DFT results

Formula & Symmetry & System & Functional & Remark & Effective mass of electrons [m0] \\
\hline
TiSi2O6 & C222 & - & r2SCAN & doubtful & 3.67 \\
BeHgZn2Te4 & C2 & +2.4% biaxial strain in the (001) plane & PBE+D3(BJ) & - & 0.08 \\
AlGa$_2$N$_3$ & Cm & (100) plane strained biaxially by -4.5% & PBE & - & 0.23 \\
SnTiPb$_2$O$_6$ & P4mm & - & LDA+U & - & 0.40 \\